Computed values

Crystal & System & Functional & Remark & Result \\
\hline
neutral O atom interacting with a neutral K atom in vacuum & pair energy minus the sum of the isolated-atom energies, lowest state found & scalar-relativistic r²SCAN & not checked against measurements & two-body interaction energy at 1.4 Å separation 2.671 eV; two-body interaction energy at 1.5 Å separation 0.794 eV; two-body interaction energy at 1.6 Å separation -0.607 eV; two-body interaction energy at 1.8 Å separation -2.285 eV \\
neutral Rb atom interacting with a neutral Pd atom in vacuum & pair energy minus the sum of the isolated-atom energies, lowest state found & scalar-relativistic Hartree-Fock & not checked against measurements & two-body interaction energy at 0.3 Å separation 10252.6 eV; two-body interaction energy at 0.35 Å separation 6945.7 eV; two-body interaction energy at 0.4 Å separation 4942.7 eV; two-body interaction energy at 0.45 Å separation 3476.3 eV; two-body interaction energy at 0.5 Å separation 2496.8 eV; two-body interaction energy at 0.6 Å separation 1402.5 eV \\
an isolated pair of neutral F and Co atoms & lowest electronic state found, relative to the separate atoms & scalar-relativistic CCSD(T) & not checked against measurements & two-body interaction energy at 0.9 Å separation 49.52 eV; two-body interaction energy at 1 Å separation 28.10 eV; two-body interaction energy at 1.1 Å separation 14.56 eV; two-body interaction energy at 1.2 Å separation 6.289 eV; two-body interaction energy at 1.3 Å separation 1.355 eV; two-body interaction energy at 1.4 Å separation -1.465 eV \\
neutral S atom interacting with a neutral V atom in vacuum & pair energy minus the sum of the isolated-atom energies, lowest state found & scalar-relativistic MP2 & not checked against measurements & two-body interaction energy at 1.3 Å separation 14.79 eV; two-body interaction energy at 1.4 Å separation 7.521 eV; two-body interaction energy at 1.5 Å separation 2.823 eV; two-body interaction energy at 1.6 Å separation -0.306 eV; two-body interaction energy at 1.8 Å separation -3.365 eV \\
neutral Li atom interacting with a neutral Ag atom in vacuum & pair energy minus the sum of the isolated-atom energies, lowest state found & scalar-relativistic ωB97M-V & not checked against measurements & two-body interaction energy at 0.35 Å separation 832.7 eV; two-body interaction energy at 0.4 Å separation 584.0 eV; two-body interaction energy at 0.45 Å separation 420.1 eV; two-body interaction energy at 0.5 Å separation 309.9 eV; two-body interaction energy at 0.6 Å separation 179.9 eV; two-body interaction energy at 0.7 Å separation 110.4 eV \\
neutral Al atom interacting with a neutral Zr atom in vacuum & pair energy minus the sum of the isolated-atom energies, lowest state found & scalar-relativistic MP2 & not checked against measurements; less sure, as one determinant describes the pair poorly & two-body interaction energy at 1.5 Å separation 13.37 eV; two-body interaction energy at 1.6 Å separation 8.708 eV; two-body interaction energy at 1.8 Å separation 3.410 eV \\
neutral S atom interacting with a neutral Sn atom in vacuum & pair energy minus the sum of the isolated-atom energies, lowest state found & scalar-relativistic Hartree-Fock & not checked against measurements & two-body interaction energy at 1.2 Å separation 57.52 eV; two-body interaction energy at 1.3 Å separation 38.27 eV; two-body interaction energy at 1.4 Å separation 24.69 eV; two-body interaction energy at 1.5 Å separation 15.09 eV; two-body interaction energy at 1.6 Å separation 8.414 eV; two-body interaction energy at 1.8 Å separation 0.920 eV \\
an isolated pair of neutral Y and Mo atoms & lowest electronic state found, relative to the separate atoms & scalar-relativistic LDA & not checked against measurements & two-body interaction energy at 0.7 Å separation 798.3 eV; two-body interaction energy at 0.8 Å separation 493.4 eV; two-body interaction energy at 0.9 Å separation 304.6 eV; two-body interaction energy at 1 Å separation 188.0 eV; two-body interaction energy at 1.1 Å separation 115.9 eV; two-body interaction energy at 1.2 Å separation 71.42 eV \\
neutral O atom interacting with a neutral Rb atom in vacuum & pair energy minus the sum of the isolated-atom energies, lowest state found & scalar-relativistic MP2 & not checked against measurements & two-body interaction energy at 0.45 Å separation 848.4 eV; two-body interaction energy at 0.5 Å separation 630.8 eV; two-body interaction energy at 0.6 Å separation 368.4 eV; two-body interaction energy at 0.7 Å separation 219.1 eV; two-body interaction energy at 0.8 Å separation 128.5 eV; two-body interaction energy at 0.9 Å separation 74.91 eV \\
neutral La atom interacting with a neutral Os atom in vacuum & pair energy minus the sum of the isolated-atom energies, lowest state found & scalar-relativistic LDA & not checked against measurements; lacks spin-orbit coupling, which matters here & two-body interaction energy at 1.1 Å separation 186.2 eV; two-body interaction energy at 1.2 Å separation 111.7 eV; two-body interaction energy at 1.3 Å separation 65.49 eV; two-body interaction energy at 1.4 Å separation 36.54 eV; two-body interaction energy at 1.5 Å separation 18.33 eV; two-body interaction energy at 1.6 Å separation 6.940 eV \\
an isolated pair of neutral B and Lu atoms & lowest electronic state found, relative to the separate atoms & scalar-relativistic PBE0 & not checked against measurements & two-body interaction energy at 0.45 Å separation 761.5 eV; two-body interaction energy at 0.5 Å separation 553.0 eV; two-body interaction energy at 0.6 Å separation 310.1 eV; two-body interaction energy at 0.7 Å separation 182.5 eV; two-body interaction energy at 0.8 Å separation 108.7 eV; two-body interaction energy at 0.9 Å separation 64.74 eV \\
neutral Ag atom interacting with a neutral In atom in vacuum & pair energy minus the sum of the isolated-atom energies, lowest state found & scalar-relativistic PBE0 & not checked against measurements & two-body interaction energy at 0.8 Å separation 639.2 eV; two-body interaction energy at 0.9 Å separation 402.6 eV; two-body interaction energy at 1 Å separation 260.1 eV; two-body interaction energy at 1.1 Å separation 170.5 eV; two-body interaction energy at 1.2 Å separation 112.1 eV; two-body interaction energy at 1.3 Å separation 73.02 eV \\
neutral Ni atom interacting with a neutral Ag atom in vacuum & pair energy minus the sum of the isolated-atom energies, lowest state found & scalar-relativistic ωB97M-V & not checked against measurements & two-body interaction energy at 2.2 Å separation -1.435 eV \\
neutral Ar atom interacting with a neutral Ba atom in vacuum & pair energy minus the sum of the isolated-atom energies, lowest state found & scalar-relativistic MP2 & not checked against measurements & two-body interaction energy at 0.4 Å separation 3188.2 eV; two-body interaction energy at 0.45 Å separation 2326.3 eV; two-body interaction energy at 0.5 Å separation 1744.1 eV; two-body interaction energy at 0.6 Å separation 1005.0 eV; two-body interaction energy at 0.7 Å separation 612.4 eV; two-body interaction energy at 0.8 Å separation 400.3 eV \\
neutral Ni atom interacting with a neutral Xe atom in vacuum & pair energy minus the sum of the isolated-atom energies, lowest state found & scalar-relativistic ωB97M-V & not checked against measurements & two-body interaction energy at 0.7 Å separation 706.3 eV; two-body interaction energy at 0.8 Å separation 429.0 eV; two-body interaction energy at 0.9 Å separation 259.6 eV; two-body interaction energy at 1 Å separation 158.3 eV; two-body interaction energy at 1.1 Å separation 98.45 eV; two-body interaction energy at 1.2 Å separation 62.32 eV \\
neutral Mg atom interacting with a neutral K atom in vacuum & pair energy minus the sum of the isolated-atom energies, lowest state found & scalar-relativistic MP2 & not checked against measurements & two-body interaction energy at 2.6 Å separation 1.110 eV; two-body interaction energy at 2.8 Å separation 0.671 eV; two-body interaction energy at 3 Å separation 0.385 eV; two-body interaction energy at 3.25 Å separation 0.174 eV; two-body interaction energy at 3.5 Å separation 0.067 eV \\
an isolated pair of neutral Na and Te atoms & lowest electronic state found, relative to the separate atoms & scalar-relativistic CCSD(T) & not checked against measurements & two-body interaction energy at 0.7 Å separation 397.5 eV; two-body interaction energy at 0.8 Å separation 251.8 eV; two-body interaction energy at 0.9 Å separation 156.8 eV; two-body interaction energy at 1 Å separation 98.35 eV; two-body interaction energy at 1.1 Å separation 63.05 eV; two-body interaction energy at 1.2 Å separation 41.51 eV \\
an isolated pair of neutral K and Rb atoms & lowest electronic state found, relative to the separate atoms & scalar-relativistic Hartree-Fock & not checked against measurements & two-body interaction energy at 1.2 Å separation 76.56 eV; two-body interaction energy at 1.3 Å separation 56.24 eV; two-body interaction energy at 1.4 Å separation 41.33 eV; two-body interaction energy at 1.5 Å separation 30.61 eV; two-body interaction energy at 1.6 Å separation 22.73 eV; two-body interaction energy at 1.8 Å separation 12.59 eV \\
neutral I atom interacting with a neutral Cs atom in vacuum & pair energy minus the sum of the isolated-atom energies, lowest state found & scalar-relativistic ωB97M-V & not checked against measurements & two-body interaction energy at 1.4 Å separation 86.50 eV; two-body interaction energy at 1.5 Å separation 62.69 eV; two-body interaction energy at 1.6 Å separation 45.50 eV; two-body interaction energy at 1.8 Å separation 24.15 eV; two-body interaction energy at 2 Å separation 11.81 eV; two-body interaction energy at 2.2 Å separation 4.655 eV \\
an isolated pair of neutral Ne and Hf atoms & lowest electronic state found, relative to the separate atoms & scalar-relativistic ωB97M-V & not checked against measurements; lacks spin-orbit coupling, which matters here & two-body interaction energy at 2.4 Å separation 0.432 eV; two-body interaction energy at 2.6 Å separation 0.273 eV; two-body interaction energy at 2.8 Å separation 0.170 eV; two-body interaction energy at 3 Å separation 0.097 eV; two-body interaction energy at 3.25 Å separation 0.043 eV \\
an isolated pair of neutral La and Bi atoms & lowest electronic state found, relative to the separate atoms & scalar-relativistic r²SCAN & not checked against measurements & two-body interaction energy at 0.9 Å separation 614.6 eV; two-body interaction energy at 1 Å separation 394.9 eV; two-body interaction energy at 1.1 Å separation 259.8 eV \\
neutral Kr atom interacting with a neutral Ta atom in vacuum & pair energy minus the sum of the isolated-atom energies, lowest state found & scalar-relativistic ωB97M-V & not checked against measurements; lacks spin-orbit coupling, which matters here & two-body interaction energy at 3 Å separation 0.166 eV; two-body interaction energy at 3.25 Å separation 0.070 eV; two-body interaction energy at 3.5 Å separation 0.016 eV \\
an isolated pair of neutral Ni and Tc atoms & lowest electronic state found, relative to the separate atoms & scalar-relativistic LDA & not checked against measurements & two-body interaction energy at 0.3 Å separation 7725.3 eV; two-body interaction energy at 0.35 Å separation 5184.0 eV; two-body interaction energy at 0.4 Å separation 3594.7 eV; two-body interaction energy at 0.45 Å separation 2558.2 eV; two-body interaction energy at 0.5 Å separation 1874.0 eV; two-body interaction energy at 0.6 Å separation 1009.7 eV \\
neutral In atom interacting with a neutral Tl atom in vacuum & pair energy minus the sum of the isolated-atom energies, lowest state found & scalar-relativistic LDA & not checked against measurements; lacks spin-orbit coupling, which matters here & two-body interaction energy at 2 Å separation 2.809 eV; two-body interaction energy at 2.2 Å separation 0.002 eV; two-body interaction energy at 2.4 Å separation -1.154 eV; two-body interaction energy at 2.6 Å separation -1.549 eV \\
neutral C atom interacting with a neutral Au atom in vacuum & pair energy minus the sum of the isolated-atom energies, lowest state found & scalar-relativistic ωB97M-V & not checked against measurements & two-body interaction energy at 0.5 Å separation 747.5 eV; two-body interaction energy at 0.6 Å separation 419.6 eV; two-body interaction energy at 0.7 Å separation 237.3 eV; two-body interaction energy at 0.8 Å separation 135.7 eV; two-body interaction energy at 0.9 Å separation 78.60 eV; two-body interaction energy at 1 Å separation 45.64 eV \\
an isolated pair of neutral Br and Xe atoms & lowest electronic state found, relative to the separate atoms & scalar-relativistic CCSD(T) & not checked against measurements & two-body interaction energy at 0.8 Å separation 580.0 eV; two-body interaction energy at 0.9 Å separation 366.5 eV; two-body interaction energy at 1 Å separation 242.0 eV; two-body interaction energy at 1.1 Å separation 165.3 eV; two-body interaction energy at 1.2 Å separation 114.6 eV; two-body interaction energy at 1.3 Å separation 79.82 eV \\
single gas-phase pair of neutral Ba atoms & pair energy minus the sum of the isolated-atom energies, lowest state found & scalar-relativistic CCSD(T) & not checked against measurements & two-body interaction energy at 1.6 Å separation 52.05 eV; two-body interaction energy at 1.8 Å separation 27.80 eV; two-body interaction energy at 2 Å separation 14.81 eV; two-body interaction energy at 2.2 Å separation 7.892 eV; two-body interaction energy at 2.4 Å separation 4.286 eV; two-body interaction energy at 2.6 Å separation 2.475 eV \\
neutral Kr atom interacting with a neutral Cd atom in vacuum & pair energy minus the sum of the isolated-atom energies, lowest state found & scalar-relativistic PBE0 & not checked against measurements & two-body interaction energy at 2.2 Å separation 2.819 eV; two-body interaction energy at 2.4 Å separation 1.579 eV; two-body interaction energy at 2.6 Å separation 0.897 eV; two-body interaction energy at 2.8 Å separation 0.510 eV; two-body interaction energy at 3 Å separation 0.286 eV; two-body interaction energy at 3.25 Å separation 0.133 eV \\
neutral H atom interacting with a neutral Sr atom in vacuum & pair energy minus the sum of the isolated-atom energies, lowest state found & scalar-relativistic CCSD(T) & not checked against measurements & two-body interaction energy at 0.25 Å separation 501.9 eV; two-body interaction energy at 0.3 Å separation 344.1 eV; two-body interaction energy at 0.35 Å separation 249.0 eV; two-body interaction energy at 0.4 Å separation 186.3 eV; two-body interaction energy at 0.45 Å separation 141.8 eV; two-body interaction energy at 0.5 Å separation 109.0 eV \\
neutral He atom interacting with a neutral Bi atom in vacuum & pair energy minus the sum of the isolated-atom energies, lowest state found & scalar-relativistic ωB97M-V & not checked against measurements & two-body interaction energy at 0.1 Å separation 10045.0 eV; two-body interaction energy at 0.125 Å separation 6830.6 eV; two-body interaction energy at 0.15 Å separation 4853.7 eV; two-body interaction energy at 0.2 Å separation 2709.9 eV; two-body interaction energy at 0.25 Å separation 1686.6 eV; two-body interaction energy at 0.3 Å separation 1125.1 eV \\
neutral He atom interacting with a neutral Tc atom in vacuum & pair energy minus the sum of the isolated-atom energies, lowest state found & scalar-relativistic MP2 & not checked against measurements & two-body interaction energy at 0.3 Å separation 776.8 eV; two-body interaction energy at 0.35 Å separation 550.0 eV; two-body interaction energy at 0.4 Å separation 394.0 eV; two-body interaction energy at 0.45 Å separation 285.5 eV; two-body interaction energy at 0.5 Å separation 209.6 eV; two-body interaction energy at 0.6 Å separation 117.9 eV \\
neutral Cl atom interacting with a neutral Sc atom in vacuum & pair energy minus the sum of the isolated-atom energies, lowest state found & scalar-relativistic LDA & not checked against measurements & two-body interaction energy at 0.15 Å separation 12194.1 eV; two-body interaction energy at 0.2 Å separation 6999.0 eV; two-body interaction energy at 0.25 Å separation 4486.4 eV; two-body interaction energy at 0.3 Å separation 3013.5 eV; two-body interaction energy at 0.35 Å separation 2059.6 eV; two-body interaction energy at 0.4 Å separation 1457.5 eV \\